Computed values

According to r²SCAN, at 300 K with vibrations, Ni<sub>2</sub>Fe<sub>3</sub> (P4/mmm) has a V(300 K) from r2SCAN with phonon contributions of 11.48 A^3/atom.
According to DFT-r2SCAN, Sn<sub>2</sub>BaO<sub>5</sub> (Pbam) has a V/N of 15.0 A^3/atom.
According to r²SCAN with the gap of HSE06, with independent particles, La6IrO12 (R-3) has an Im(ñ) of the film at 248 nm of 0.12 and a film refractive index at 248 nm of 2.26.
At the DFT-r2SCAN level, the (311) surface of PdGa2 (Fm-3m) shows a γ<sub>surf</sub> of 0.92 J m⁻².